First-principles data

compound & system & theory & remark & result \\
\hline
Ta segregant at the O-terminated Mo(110)/SiO2(0001) coincidence interface (SiO2 as α-quartz) & 1.19 nm² of interface per solute atom, surface cell ratio 17:6, relative rotation 4.7°, residual SiO2 strain -0.9% / -4.3% & RPBE & the same calculation in r2SCAN missed its lab check; an idealized interface, with no sites tried inside the SiO2; the partner has distorted; the conductor would break within itself first; the fracture surfaces are metastable; the bare oxygen-rich face may have a lower form & Rice-Wang change in the work of separation per solute atom (negative if embrittling) (solute on the Mo fracture surface) 0.41 eV \\
B substituting for Si at the (110) twin boundary in MnP-type NiSi & one solute atom per 0.68 nm² & RPBE & not checked against measurements; the fracture surfaces are metastable & Rice-Wang change in the work of separation per solute atom (negative if embrittling) (solute at its most stable site on either fracture surface) -0.30 eV \\
Ag at the Cu(111)/bilayer graphene coincidence interface & area per solute 0.66 nm², commensurate at 12:13 surface cells, twist angle of 16.1°, in-plane strains of -1.5% and -1.5% in the graphene & r2SCAN+rVV10 & the same calculation in r2SCAN missed its lab check; an idealized interface, with no sites tried inside the graphene & Rice-Wang change in the work of separation per solute atom (negative if embrittling) (solute on the Cu fracture surface) -0.02 eV; change in the work of separation per area (solute on the Cu fracture surface) 0.00 J/m² \\
Cl at the Ir/TaN coincidence phase boundary, (111) plane of Ir against the Ta-terminated (0001) plane of WC-type TaN & 1.02 nm² of interface per solute atom, surface cell ratio 16:13, relative rotation 13.9°, residual TaN strain 2.7% / 2.7% & RPBE & the same calculation in r2SCAN missed its lab check; an idealized interface, with no sites tried inside the TaN; the conductor would break within itself first & Rice-Wang change in the work of separation per solute atom (negative if embrittling) (solute on the TaN fracture surface) -6.82 eV \\
Cl substituting for Ni at the Σ5 (210)[001] symmetric tilt grain boundary in fluorite NiSi2 & one solute atom per 1.30 nm² & r2SCAN & not checked against measurements; a lower, rearranged form isn't counted; the cut leaves faces that lie above the crystal's plain ones & Rice-Wang change in the work of separation per solute atom (negative if embrittling) (solute left where the cleavage finds it) -2.82 eV; change in the work of separation per area (solute left where the cleavage finds it) -0.35 J/m²; free-surface segregation energy from a substitutional site in bulk NiSi2 (negative if bound) (solute left where the cleavage finds it) -6.40 eV \\
N at the coincidence interface of Mo(110) with N-terminated TiN(111) & 0.98 nm² of interface per solute atom, surface cell ratio 14:13, relative rotation 0.8°, residual TiN strain 0.2% / -2.7% & RPBE & the same calculation in r2SCAN missed its lab check; an idealized interface, with no sites tried inside the TiN; the fracture surfaces are metastable & Rice-Wang change in the work of separation per solute atom (negative if embrittling) (solute on the Mo fracture surface) -1.21 eV \\
O at the Σ11 (332)[1-10] symmetric tilt grain boundary in bcc Mo & one solute atom per 0.93 nm² & r2SCAN & only its sign was checked against measurements & Rice-Wang change in the work of separation per solute atom (negative if embrittling) (solute at its most stable site on either fracture surface) -1.21 eV; change in the work of separation per area (solute at its most stable site on either fracture surface) -0.21 J/m² \\
Ti at the Σ9 (221)[1-10] symmetric tilt grain boundary in fcc Rh & one solute atom per 0.87 nm² & RPBE & only its sign in r2SCAN was checked against measurements & Rice-Wang change in the work of separation per solute atom (negative if embrittling) (solute at its most stable site on either fracture surface) -0.26 eV \\
substitution of Si by Cl at the coincidence interface formed by the Si-terminated (111) surface of CoSi2 and the (0001) surface of Ru & area per solute 0.86 nm², surface cell ratio 7:13, relative rotation 5.2°, residual Ru strain 2% / 2% & r2SCAN & this method missed its lab check; an idealized interface, with no sites tried inside the Ru; the conductor would break within itself first & Rice-Wang change in the work of separation per solute atom (negative if embrittling) (solute on the CoSi2 fracture surface) -3.09 eV; change in the work of separation per area (solute on the CoSi2 fracture surface) -0.58 J/m² \\
interstitial H at the metastable form of the coincidence interface of Al3Sc(111) with N-terminated wurtzite AlN(000-1) & 1.16 nm² of interface per solute atom, surface cell ratio 4:13, relative rotation 13.9°, residual AlN strain 3.2% / 3.2% & RPBE & the same calculation in r2SCAN missed its lab check; an idealized interface, with no sites tried inside the AlN; the clean interface may be only metastable; the conductor would break within itself first; the fracture surfaces are metastable; includes a transfer of charge that parted faces wouldn't have & Rice-Wang change in the work of separation per solute atom (negative if embrittling) (solute on the AlN fracture surface) -1.95 eV \\
interstitial F at the Σ5 (310)[001] symmetric tilt grain boundary in CsCl-type NiAl & one solute atom per 0.78 nm² & r2SCAN & not checked against measurements; the host has moments that may be an artifact & Rice-Wang change in the work of separation per solute atom (negative if embrittling) (solute left where the cleavage finds it) -2.03 eV; change in the work of separation per area (solute left where the cleavage finds it) -0.42 J/m²; free-surface segregation energy from an interstitial site in bulk NiAl (negative if bound) (solute left where the cleavage finds it) -4.29 eV \\
silver solute at the Σ11[1-10](113) symmetrical tilt grain boundary in face-centered cubic iridium & 1 solute atom per 0.86 nm² & r2SCAN & only its sign was checked against measurements & Rice-Wang change in the work of separation per solute atom (negative if embrittling) (solute at its most stable site on either fracture surface) -1.63 eV; change in the work of separation per area (solute at its most stable site on either fracture surface) -0.30 J/m² \\